Computed values

FeNbSe4 in P-6m2, Co substituting for Fe, 1 in 4 by DFT (LDA) -> D(E) averaged from about 0.4 eV below to about 0.4 eV above EF 0.708 states/eV per atom, degree of spin polarisation around EF -14.08 %, total spin moment per cell 5.178 μB, maximum local spin moment 1.748 μB
ordered Hf0.4Zr0.2Ti0.4N in #166 by PET-OMat-S (machine-learned potential) -> bulk modulus 249 GPa
MgInAlO4 in #160 by HSEsol -> calculated largest eigenvalue gap in the neighborhood of the Fermi level 4.241 eV, calculated energy of the lowest unoccupied state relative to the highest occupied state 4.241 eV
Au4Cu in #166, (10-11)-oriented surface, 10.1 Å film by DFT-PBEsol (remark: doubtful: it includes the strain energy of another functional's geometry) -> surface energy σ 1.51 J/m²; vs measured: Cu0.2Au0.8 (alloy): mean surface energy = 1.14 J/m² (1123 K)
Sb2AsNF in #12, neutral Sb-site vacancy (next to 3 N), 30-atom cell by DFT-PBE -> mean outward displacement of first-shell atoms from the defect site 0.617 Å, maximum host-atom displacement 1.812 Å
La3GaBr3 in #221 by DFT-r2SCAN -> D(E) averaged from about 0.4 eV below to about 0.4 eV above EF 0.328 states/eV per atom
ZrZn in #51 by DFT-PBEsol -> D(E) averaged from about 0.4 eV below to about 0.4 eV above EF 0.507 states/eV per atom
K5BaSrSb3 in #119 by DFT-PBEsol -> crystallographic density Dx 3.119 g cm⁻³, mean NN distance 3.544 Å, lattice constant a 5.740 Å, cell parameter along the c axis 25.39 Å, average nearest-neighbor distance around Sr (CN = 4) 3.401 Å, average nearest-neighbor distance around Ba (CN = 4) 3.401 Å